## gas-phase reaction Cu2Cl2 → 2 CuCl
CCSD(T)//PBE0-D3(BJ) results
remark: not checked against measurements
dissociation enthalpy at 298 K: 222.9 kJ/mol

## gas-phase reaction [In(NH2)3]2 → 2 In(NH2)3
ωB97M(2)//PBE0-D3(BJ) results
remark: not checked against measurements
dissociation enthalpy at 298 K: 195.1 kJ/mol

## gas-phase reaction [MoOF4]2 → 2 MoOF4
PBE0-D3(BJ) results
remark: not checked against measurements
dissociation enthalpy at 298 K: 42.2 kJ/mol
reaction entropy at 298 K and 1 bar: 169 J/(mol K)

## gas-phase reaction [GaH2(OiPr)]2 → 2 GaH2(OiPr)
PBE0-D3(BJ) results
remark: not checked against measurements
dissociation enthalpy at 298 K: 188.5 kJ/mol
reaction entropy at 298 K and 1 bar: 211 J/(mol K)

## the gas-phase reaction [MoEt5]2 → 2 MoEt5
r²SCAN-D4//PBE0-D3(BJ) results
remark: not checked against measurements; a ground state's spin is unsure; the dimer is a loose pair
dissociation enthalpy at 298 K: 19.6 kJ/mol

## the gas-phase reaction [Lu(NH2)3]2 → 2 Lu(NH2)3
ωB97M-V//PBE0-D3(BJ) results
remark: not checked against measurements
dissociation enthalpy at 298 K: 285.2 kJ/mol
Gibbs energy of reaction at 298 K and 1 bar: 223 kJ/mol
Gibbs energy of reaction at 500 K and 1 bar: 179 kJ/mol
Gibbs energy of reaction at 700 K and 1 bar: 136 kJ/mol

## gas-phase reaction [GaH2Br]2 → 2 GaH2Br
ωB97M-V//PBE0-D3(BJ) results
remark: not checked against measurements
dissociation enthalpy at 298 K: 98.4 kJ/mol
Gibbs energy of reaction at 298 K and 1 bar: 50 kJ/mol
Gibbs energy of reaction at 500 K and 1 bar: 17 kJ/mol
Gibbs energy of reaction at 700 K and 1 bar: -16 kJ/mol

## gas-phase reaction [CdI2]2 → 2 CdI2
ωB97M-V//PBE0-D3(BJ) results
remark: not checked against measurements
dissociation enthalpy at 298 K: 81.5 kJ/mol
Gibbs energy of reaction at 298 K and 1 bar: 41 kJ/mol
Gibbs energy of reaction at 500 K and 1 bar: 12 kJ/mol
Gibbs energy of reaction at 700 K and 1 bar: -18 kJ/mol

## the gas-phase reaction [LaCl3]2 → 2 LaCl3
ωB97M(2)//PBE0-D3(BJ) results
remark: not checked against measurements
dissociation enthalpy at 298 K: 202.9 kJ/mol

## gas-phase reaction [B(nPr)3]2 → 2 B(nPr)3
ωB97M(2)//PBE0-D3(BJ) results
remark: not checked against measurements; the dimer is a loose pair
dissociation enthalpy at 298 K: 33.3 kJ/mol

## gas-phase reaction Ti2Br8 → 2 TiBr4
RPBE//PBE0-D3(BJ) results
remark: not checked against measurements
dissociation enthalpy at 298 K: -17.7 kJ/mol

## gas-phase reaction [Hf(SMe)4]2 → 2 Hf(SMe)4
ωB97M-V//PBE0-D3(BJ) results
remark: not checked against measurements
dissociation enthalpy at 298 K: 178.8 kJ/mol
Gibbs energy of reaction at 298 K and 1 bar: 106 kJ/mol
Gibbs energy of reaction at 500 K and 1 bar: 62 kJ/mol
Gibbs energy of reaction at 700 K and 1 bar: 21 kJ/mol

## gas-phase reaction [ZnCl(NH2)]2 → 2 ZnCl(NH2)
ωB97M(2)//PBE0-D3(BJ) results
remark: not checked against measurements
dissociation enthalpy at 298 K: 166.3 kJ/mol

## gas-phase reaction [BCl2(NH2)]2 → 2 BCl2(NH2)
r²SCAN-D4//PBE0-D3(BJ) results
remark: not checked against measurements
dissociation enthalpy at 298 K: 59.0 kJ/mol

## gas-phase reaction [HfI4]2 → 2 HfI4
ωB97M(2)//PBE0-D3(BJ) results
remark: not checked against measurements
dissociation enthalpy at 298 K: 40.6 kJ/mol

## gas-phase reaction [PbCl2]2 → 2 PbCl2
CCSD(T)//PBE0-D3(BJ) results
remark: not checked against measurements
dissociation enthalpy at 298 K: 128.0 kJ/mol